Computed values

* LaSF in P4/nmm, +1.5% biaxial strain in the (001) plane: GGA-PBEsol strain component in the direction normal to (001) -1.568 %
* CaAl6 in Pm-3m, #221: r²SCAN enthalpy of formation 0.43 eV per atom
* Mg5Cd in P-62m, #189: GGA-PBE (remark: doubtful: it includes the strain energy of another functional's geometry) mixing energy relative to Cd and Mg in the P63/mmc structure -44.65 meV per atom
* InB3N4 in P-43m, #215: GGA-PBEsol bulk modulus B 277 GPa